α-cristobalite SiO<sub>2</sub>(101) surface with 4.9 single silanol groups per nm², band of the symmetric C-H stretch of CH2 bonded to two C (mixed with the symmetric C-H stretch of CH3 bonded to C; one mode per cell) at the reacting site after the step O-H* + Si(nPr)Cl3 → O-Si(nPr)Cl2* + HCl, computational cell 1.6 nm² in area
functional: DFT (PBEsol)
remark: such values missed their lab check in r2SCAN+rVV10; the product may have lower forms
harmonic vibrational frequency: 2951 1/cm